DFT results

crystal  symmetry  system  functional  remark  result
Lu3C2  P-3m1  in the unit cell of Y3C2  r2SCAN  -  electronic DOS in a window of about ±0.2 eV centered on the Fermi energy 0.265 states/eV per atom; polarization-averaged intraband plasma energy 1.988 eV; ω_p (basal plane) 2.427 eV; unscreened plasma frequency along c 0.289 eV; (ρλ)_avg over directions 44.85 10⁻¹⁶ Ω m²; basal-plane ρλ 30.14 10⁻¹⁶ Ω m²
Sc2HfCu  P4/mmm  -  vdW-DF3-opt2  -  electronic DOS in a window of about ±0.2 eV centered on the Fermi energy 1.031 states/eV per atom; mean Fermi velocity ⟨v_F⟩ 2.769 10⁵ m/s
SnGe2  Pnnm  -  r2SCAN  -  electronic DOS in a window of about ±0.2 eV centered on the Fermi energy 0.399 states/eV per atom
Sc4Ge2Br3Cl  Cm  -  r2SCAN  -  electronic DOS in a window of about ±0.2 eV centered on the Fermi energy 0.108 states/eV per atom
Li3Tl  Fm-3m  +1% biaxial strain in the (111) plane  MS1  -  electronic DOS in a window of about ±0.2 eV centered on the Fermi energy 0.373 states/eV per atom; mean Fermi velocity ⟨v_F⟩ 8.834 10⁵ m/s; strain energy E_s 0.367 meV/atom; avg. in-plane stress (+ = tension) 0.779 GPa
Cu2AgB  R3m  -  PBEsol  -  electronic DOS in a window of about ±0.2 eV centered on the Fermi energy 0.346 states/eV per atom; shear modulus (VRH average) 42.56 GPa; isotropic Young's modulus in the Voigt–Reuss–Hill (VRH) scheme 116.3 GPa; single-crystal elastic constant C11 196.1 GPa; single-crystal elastic constant C12 107.2 GPa; single-crystal elastic constant C13 120.3 GPa
Ru7Rh  Fmm2  -  BLYP  -  electronic DOS in a window of about ±0.2 eV centered on the Fermi energy 0.839 states/eV per atom
Ti2TaMo3  Cmm2  -  MN15-L  -  electronic DOS in a window of about ±0.2 eV centered on the Fermi energy 1.141 states/eV per atom
SrNiAuGa  R3m  -  LDA (VWN)  -  electronic DOS in a window of about ±0.2 eV centered on the Fermi energy 0.528 states/eV per atom; mean Fermi velocity ⟨v_F⟩ 6.063 10⁵ m/s
SnAs  P63/mmc  -  LDA  -  electronic DOS in a window of about ±0.2 eV centered on the Fermi energy 0.284 states/eV per atom
InTiAl2Sb4  I-4  -  vdW-DF2  doubtful  electronic DOS in a window of about ±0.2 eV centered on the Fermi energy 0.478 states/eV per atom
BaSrCuGa  R3m  -  HSE06  -  electronic DOS in a window of about ±0.2 eV centered on the Fermi energy 0.654 states/eV per atom; mean Fermi velocity ⟨v_F⟩ 2.972 10⁵ m/s
RuPt2Al4  R-3m  -  PBEsol  -  electronic DOS in a window of about ±0.2 eV centered on the Fermi energy 0.267 states/eV per atom; shear modulus (VRH average) 89.62 GPa; isotropic Young's modulus in the Voigt–Reuss–Hill (VRH) scheme 230.1 GPa; single-crystal elastic constant C11 307.0 GPa; single-crystal elastic constant C12 118.4 GPa; single-crystal elastic constant C13 111.3 GPa
SrAlPt2Sn  I-4m2  -  r2SCAN  -  electronic DOS in a window of about ±0.2 eV centered on the Fermi energy 0.443 states/eV per atom; polarization-averaged intraband plasma energy 5.512 eV; ω_p (basal plane) 6.162 eV; unscreened plasma frequency along c 3.901 eV; (ρλ)_avg over directions 12.38 10⁻¹⁶ Ω m²; basal-plane ρλ 9.857 10⁻¹⁶ Ω m²
Zr2CO  R-3m  ε_[0001] = -0.5%, uniaxial  AM05  -  electronic DOS in a window of about ±0.2 eV centered on the Fermi energy 0.292 states/eV per atom; mean Fermi velocity ⟨v_F⟩ 6.922 10⁵ m/s; strain energy E_s 0.290 meV/atom; stress along the uniaxial loading direction (positive for tension) -1.239 GPa
ZrIrLiAl  F-43m  on the lattice of ZrIrCuAl  mBEEF  -  electronic DOS in a window of about ±0.2 eV centered on the Fermi energy 0.925 states/eV per atom; mean Fermi velocity ⟨v_F⟩ 2.519 10⁵ m/s
TaTiSb  P4/nmm  -  HSE06  -  electronic DOS in a window of about ±0.2 eV centered on the Fermi energy 0.533 states/eV per atom
PtZn2Al  P63/mmc  -  r2SCAN  -  electronic DOS in a window of about ±0.2 eV centered on the Fermi energy 0.211 states/eV per atom
HfTiMoCu  P4mm  -  r2SCAN  -  electronic DOS in a window of about ±0.2 eV centered on the Fermi energy 0.871 states/eV per atom; mean Fermi velocity ⟨v_F⟩ 3.676 10⁵ m/s
LaAuAlSi2  I4mm  -  r²SCAN+D3(BJ)-ATM  -  electronic DOS in a window of about ±0.2 eV centered on the Fermi energy 0.244 states/eV per atom
Ge4Si3C  Pm  (100) biaxial strain, ε = -2.4%  HSE12  -  electronic DOS in a window of about ±0.2 eV centered on the Fermi energy 0.045 states/eV per atom; strain energy E_s 15.82 meV/atom; avg. in-plane stress (+ = tension) -5.896 GPa
NbCo4Al  F-43m  ε_[001] = +0.75%, uniaxial  r2SCAN  -  electronic DOS in a window of about ±0.2 eV centered on the Fermi energy 1.173 states/eV per atom; strain energy E_s 0.463 meV/atom; stress along the uniaxial loading direction (positive for tension) 1.627 GPa
VSn  P213  -  LDA  -  electronic DOS in a window of about ±0.2 eV centered on the Fermi energy 0.695 states/eV per atom; energy relative to the P6/mmm phase 131.6 meV/atom
ScCoPdIn  F-43m  -  r²SCAN+rVV10  -  electronic DOS in a window of about ±0.2 eV centered on the Fermi energy 0.335 states/eV per atom; mean Fermi velocity ⟨v_F⟩ 5.801 10⁵ m/s; spin polarization near E_F 31.99 %; maximum site-projected spin moment 1.546 μB